## HfO2 (Pca21), Gd on Hf's site
HSE06 hybrid DFT results
remark: not checked against measurements
highest stable charge: 1 e
lowest stable charge: -1 e

## zinc-blende BP (F-43m), interstitial Na atom
HSE06 hybrid DFT results
remark: a lower state may be missing; this method missed its lab check
highest stable charge: 1 e
lowest stable charge: 0.00 e

## 3C-SiC, interstitial N atom
DD-RSH-CAM results
remark: a lower state may be missing; this method missed its lab check
highest stable charge: 2 e